DFT results

crystal; space group; system; method; remark; binding energy of interstitial P to the vacancy (positive if they attract, without zero-point energy) [eV]; binding energy of interstitial P to the vacancy (positive if they attract, with zero-point energy from r2SCAN) [eV]
hexagonal TaSi2; P6222; P trapped at a vacancy of Ta, P coordinated by 7 Si and 2 Ta; PBEsol on rescaled r²SCAN geometries; not checked against measurements; 3.19; 3.22